| formula | space group | theory | bulk elastic modulus [GPa] |
|---|---|---|---|
| Mg5Sc3 | Cmmm | PET-OMAD-S (machine-learned potential) | 44 |
| Al5Ge4Rh2Y6Zn | Amm2 | SevenNet-l3i5 (machine-learned potential) | 93 |